First-principles data

m-hafnium oxide, Si-C pair (Si_Hf–C_O), oxygen site having 4 hafnium neighbours, mean distance 2.20 Å, excess of spin-up over spin-down worth 0 μB at charge +2 and 1 μB at charge +1, charge +2 relaxed to a metastable form by r2SCAN meta-GGA (remark: it has rearranged away from the named sites; one charge is never the lowest (negative U); such values missed their lab check) -> structural relaxation energy of the q = +2 state from the atomic positions of the q = +1 state 1.15 eV, HR factor, q = +2, starting at the q = +1 geometry 30, effective phonon energy ħΩ in charge state +2, along the +2/+1 configuration coordinate 33 meV, structural relaxation energy of the q = +1 state from the atomic positions of the q = +2 state 1.18 eV, HR factor, q = +1, starting at the q = +2 geometry 32, effective phonon energy ħΩ in charge state +1, along the +2/+1 configuration coordinate 31 meV
wurtzite aluminum nitride in P63mc, no. 186, Sr replacing Al, total magnetic moment 2 μB for q = +1 and 1 μB for q = 0 by HSE06 hybrid DFT (remark: such values missed their lab check) -> structural relaxation energy of the q = +1 state from the atomic positions of the q = 0 state 0.68 eV, HR factor, q = +1, starting at the q = 0 geometry 15, effective phonon energy ħΩ in charge state +1, along the +1/0 configuration coordinate 35 meV, structural relaxation energy of the q = 0 state from the atomic positions of the q = +1 state 0.70 eV, HR factor, q = 0, starting at the q = +1 geometry 15, effective phonon energy ħΩ in charge state 0, along the +1/0 configuration coordinate 37 meV